Simulation summary

We ran PBEsol on orthorhombic S3Se2Sn5 in #71 and found that its shear modulus (Hill average) is 30.37 GPa, its Young's modulus (Hill average) is 77.74 GPa, its Poisson's ratio (Hill average) is 0.280, its longitudinal speed of sound in a polycrystal is 4.175 km/s, its transverse speed of sound in a polycrystal is 2.308 km/s and its elastic Debye temperature is 262.9 K.
When AgCu3Zn4 in P4/mmm (-1.5% uniaxial strain along [001]) is calculated with r2SCAN+D3(BJ), the density of states within about 0.2 eV of the Fermi level is 0.226 states/eV per atom.
When monoclinic C4H10Cl2N10Zn in #15 (under 4 GPa pressure) is calculated with r2SCAN+rVV10 (remark: doubtful), the hole mass (harmonic mean over directions) is 4.836 m_e.
When tetragonal AgBa6Mg in #139 is calculated with r2SCAN+SOC, the density of states within about 0.2 eV of the Fermi level is 1.204 states/eV per atom.
When monoclinic LiO8Sb3 in #14 is calculated with r2SCAN, the electron effective mass is 0.32 electron masses.
We ran HSE06 on orthorhombic CoPd2Pt in #47 and found that its calculated band gap is 0.0 eV.
When monoclinic S4WZn in #13 is calculated with PBEsol (remark: without LO-TO splitting), the highest zone-center phonon is 445 cm⁻¹.
When orthorhombic AuCe4In2Pt3 in #38 is calculated with r2SCAN, the density of states within about 0.2 eV of the Fermi level is 1.742 states/eV per atom.
When tetragonal O2S in #141 is calculated with LDA, the energy relative to the Aea2 structure is 864.2 meV/atom.
We ran TASK on rhombohedral Bi2GeTe4 in #166 (-1.2% [11-20] uniaxial strain) and found that its electron effective mass is 0.21 electron masses.
We ran PBEsol on half-Heusler AsCoTi and found that its shear modulus (Hill average) is 97.28 GPa, its Young's modulus (Hill average) is 247.5 GPa, its elastic constant C11 is 303.8 GPa, its elastic constant C12 is 119.4 GPa and its elastic constant C44 is 100.8 GPa.
When beta-N4Si3 in #176 (-2.4% [0001] uniaxial strain) is calculated with LDA, the electron effective mass is 0.77 electron masses. Experimentally, N4Si3 (amorphous) has an electron mass of 0.5 m_e (film, approximate value).
When Li2SnTe3 in Imm2 is calculated with LDA, the electron effective mass is 0.23 electron masses.
We ran r2SCAN+D4 on 1T-SiTe2 and found that its volume is 28 Å³ per atom.
We ran PBEsol on Au8AgSn2 in C2/m (-1.5% uniaxial strain along [100]) and found that its density of states within about 0.4 eV of the Fermi level is 0.296 states/eV per atom, its energy relative to the unstrained cell is 0.777 meV/atom and its uniaxial stress, positive in tension is -0.929 GPa.
When tetragonal AgK5O2Se in #123 (-1% [001] uniaxial strain) is calculated with HISS, the calculated band gap is 3.3 eV.